DFT results

crystal & system & method & remark & result \\
\hline
an O vacancy in amorphous InGaZnO4 of low density (5.53 g/cm³) & mean over sites, Fermi level at the conduction band minimum, against ½O2 & DD-PBE0 & a learned potential made the glass; not checked against measurements; some of its traps are shallow in r2SCAN, and may ionise in a larger cell & formation energy in charge state 0 3.45 eV \\
Mo(CH3NCH2)(N(CH3)2) adsorbed on Si-terminated tetragonal MoSi2(112) & - & optB88-vdW//rev-vdW-DF2 & the same calculation in rev-vdW-DF2 missed its lab check & ΔE$_{form}$ (ref. Mo(s), CH$_4$(g), NH$_3$(g), H$_2$(g)) 1.89 eV \\
CH$_3$CCHCCH_ads on molybdenum (321) & - & rev-vdW-DF2 & this method missed its lab check & energy of formation from CH$_4$(g) and H$_2$(g) 2.85 eV \\
SiH2SiH2 adsorbed on Si-terminated TaSi2(10-12) & - & RPBE//rev-vdW-DF2 & the same calculation in rev-vdW-DF2 missed its lab check; an adsorbate has partly split & energy of formation from SiH$_4$(g) and H$_2$(g) -0.74 eV \\
Al(CH3CH(CH2)CH3)(iPr-amd) adsorbed on Al/Co-terminated CoAl(110) & iPr-amd: N,N'-diisopropylacetamidinate & rev-vdW-DF2 & this method missed its lab check & ΔE$_{form}$ (ref. Al(s), CH$_4$(g), NH$_3$(g), H$_2$(g)) 5.99 eV \\
Rh(acac) adsorbed on Rh(111) precovered with 2.5 I per nm² & 1.57 nm² cell, acac: acetylacetonate & RPBE//rev-vdW-DF2 & the same calculation in rev-vdW-DF2 missed its lab check on clean surfaces & ΔE$_{form}$ (ref. Rh(s), CH$_4$(g), H$_2$O(g), H$_2$(g)) 7.80 eV \\
CH3C(C)CH2 adsorbed on Ir(111) & - & optB88-vdW//rev-vdW-DF2 & the same calculation in rev-vdW-DF2 missed its lab check & energy of formation from CH$_4$(g) and H$_2$(g) 2.75 eV \\
V_OH defect (one H inside an O vacancy) in a-In-Ga-Zn-O with In:Ga:Zn = 5:1:6 & mean over sites, Fermi level at the conduction band minimum, against ½O2 and ½H2 & r2SCAN & a learned potential made the glass; not checked against measurements; some of its traps are shallow in r2SCAN, and may ionise in a larger cell & formation energy in charge state -1 4.97 eV \\
Ru(CH3NC(CH3)NCH2)(Me-amd) adsorbed on Ru(10-11) & Me-amd: N,N'-dimethylacetamidinate & r2SCAN+rVV10//rev-vdW-DF2 & the same calculation in rev-vdW-DF2 missed its lab check & ΔE$_{form}$ (ref. Ru(s), CH$_4$(g), NH$_3$(g), H$_2$(g)) 6.18 eV \\
adsorbed SiHI on Ni/Si-terminated NiSi(111) & - & optB88-vdW//rev-vdW-DF2 & the same calculation in rev-vdW-DF2 missed its lab check & reaction energy to form it from the gases SiH$_4$, HI and H$_2$ -1.76 eV \\
adsorbed CH$_3$N(CH$_3$)CCH$_2$ on Al/Ni-terminated NiAl(110) & - & RPBE//rev-vdW-DF2 & the same calculation in rev-vdW-DF2 missed its lab check & reaction energy to form it from the gases CH$_4$, NH$_3$ and H$_2$ 5.79 eV \\
interstitial H in the HfO$_2$/Si(001) interface region & 0.6 Å into the Si from interface 1, the upper (001) face of Si against HfO2, bonded to 1 O at charge +1, bonded to 1 Hf + 1 Si at charge -1, Fermi level at the VBM of Si, against H2 molecules & HISS & one site in one model; not checked against measurements & defect formation energy in charge state 0 1.20 eV; defect formation energy in charge state -1 1.96 eV \\